Calculated properties

| Compound | Space group | System | Functional | Remark | Result |
|---|---|---|---|---|---|
| orthorhombic Ag2AuSn | Pmmn | - | PET-OMat-S (machine-learned potential) | - | lowest q = 0 optical phonon frequency ν_opt (minus sign if imaginary) 28.48 cm-1 |
| cubic Cl6CsRbZr | F-43m | - | DFT-PBE | - | unit-cell parameter a 10.60 Å; density ρ 2.910 g/cm³; mean NN distance 2.766 Å; distance from cesium to the closest atom in its first coordination shell 3.753 Å; distance from cesium to the furthest atom in its first coordination sphere 3.753 Å |
| orthorhombic ordered Ta0.5Nb0.5P | Imm2 | ε_[100] = -1%, uniaxial | DFT-PBE | - | unit-cell parameter a 3.299 Å; lattice constant b 3.361 Å; c lattice constant 11.47 Å; density ρ 8.769 g/cm³; mean NN distance 2.536 Å; distance from niobium to the closest atom in its first coordination shell 2.531 Å |
| rhombohedral ordered Mg0.5Zn0.5O | R-3m | ε_[0001] = -1%, uniaxial | PBEsol+D3(BJ) | - | volume 9.3 A^3/atom |
| Fe2NiP2O8 | P21/c | - | PBE+U | - | ΔHf -2.25 eV per atom |
| Mn2PdSSe2 | P3m1 | - | DFT-r2SCAN | doubtful: it includes the strain energy of another functional's geometry | ΔHf -0.65 eV per atom |
| MnFeSSe | - | sheet, -1.2% uniaxial strain in its plane, at right angles to a shortest lattice vector | HSEsol | doubtful | net magnetization 0.25 μB per atom |
| tetragonal GaO6SbSr2 | P4/mcc | - | MACE-MPA-0 (machine-learned potential) | - | highest Γ-point phonon frequency of the simulation cell 780.8 cm-1; energy per atom referenced to the I4/m atomic arrangement 31.38 meV/atom |
| ReAsF | P-6m2 | at 0.5 GPa | PBE+D3(BJ) | - | DOS within ~0.2 eV of EF 0.690 states/eV per atom |
| monoclinic LuO7ScSi2 | C2 | (010) biaxial strain, ε = +0.8% | DFT-PBE | - | volume 12.4 A^3/atom |
| Cs2Al2SO3 | R-3m | +1.5% biaxial strain in the (0001) plane, other dimensions held | MACE-MPA-0 (machine-learned potential) | - | energy difference ΔE with respect to the unstrained lattice 5.574 meV/atom; average in-plane stress (tensile positive) 2.763 GPa |
| NaLiFe2F6 | Amm2 | +2% uniaxial strain along [001], other dimensions held | DFT (LDA) | - | net magnetization 0.80 μB per atom |